First-principles data

formula; symmetry; case; functional; density of states within about 0.4 eV of the Fermi level [states/eV per atom]
ordered Ta₀.₃₇₅Nb₀.₆₂₅N; P6̄m2, No. 187; C_N center (site 1 of 4), 12.5% C-doped; LDA; 0.246
InZr₄MgC₂; P6̄m2, No. 187; -; HISS; 0.380